Calculations on Cu5CdV2O12(1 1 1) surface in Pn-3 with r2SCAN meta-GGA yield a surface energy of 0.90 J/m².

With r2SCAN meta-GGA, we obtain for Ni2Pd3Pt5(1 0 2) surface in P4/mmm a surface energy of 1.90 J/m².

Calculations on ZrNi4Ge2(3 1 0) surface in P4_2/mnm (no spin) with DFT-LDA yield a surface energy of 2.26 J/m².

Calculations on ordered Ba0.5Sr0.5TiO3(2 1 1) surface in P4/mmm with r2SCAN meta-GGA yield a surface energy of 1.24 J/m².

Calculations on Hg3Cd8TcTe8Se4(1 0 -1) surface in Cm with r²SCAN+rVV10 (remark: may be polar) yield a surface energy of 0.42 J/m².

Calculations on ThRuC2(1 1 3) surface in P4_1 with r2SCAN meta-GGA yield a surface energy of 1.65 J/m².

Calculations on the (0 1 0) surface of strontium metatantalate (SrTa2O6) in Pbcn with r2SCAN meta-GGA yield a surface energy of 0.96 J/m².

Calculations on the (10-3) surface of NbS3 in P21/m with r²SCAN+rVV10 (remark: perhaps lowered by a distortion) yield a surface energy of 0.37 J/m².

With r2SCAN meta-GGA, we obtain for Na9Ag3BiNb3O16(12-32) surface in R3m (remark: may be polar) a surface energy of 0.63 J/m².

Calculations on YHfF7(0 0 1) surface in P2_1 with r2SCAN meta-GGA yield a surface energy of 0.33 J/m².

Calculations on LiThCu4(2 2 1) surface in Cmmm with r2SCAN meta-GGA yield a surface energy of 1.29 J/m².

With r²SCAN+rVV10, we obtain for ordered SnTe0.25S0.75(3-2-12) surface in R3 a surface energy of 0.33 J/m².